First-principles data

CN₃RuTa₃ (Pm) by DFT (PBEsol) → bulk elastic modulus 307 GPa
MgNScTi₂ (P4/mmm) by DFT (PBEsol) → bulk elastic modulus 130 GPa
lanthanum fluorosulfide (LaSF) (P4/nmm) by DFT (r2SCAN) → bulk elastic modulus 99 GPa
AgAl₃Zr₂ (R3̄m) by DFT (PBEsol) → bulk elastic modulus 124 GPa